DFT results

Cs2LaTa2O8 in P4/mmm, +1.6% uniaxial strain along [100] by DFT (PBE) -> V/N 18.4 Å3/atom